trigonal Zn2RbCsP2 (space group No. 164) by PBEsol => Debye temperature from elastic wave velocities 276.5 K
rhombohedral RhNaF6 (space group No. 148) by PBEsol => mean density of states in a window of roughly ±0.2 eV centred on E_F 0.770 states/eV per atom, spin polarization near E_F -99.92 %, maximum local spin moment 1.018 μ_B
trigonal Ag2YLiP2 (space group No. 164) by MACE-MPA-0 (machine-learned potential) => shear modulus (VRH average) 36.68 GPa, VRH Young's modulus 96.51 GPa, elastic stiffness c11 155.8 GPa, elastic stiffness c12 73.43 GPa, elastic stiffness c13 47.92 GPa, elastic stiffness c33 140.4 GPa
hexagonal Ga2FeSi (space group No. 194), -1.2% (0001) biaxial strain by PET-OMat-S (machine-learned potential) => min. optical phonon freq. at Γ (imag. as negative) 98.21 cm⁻¹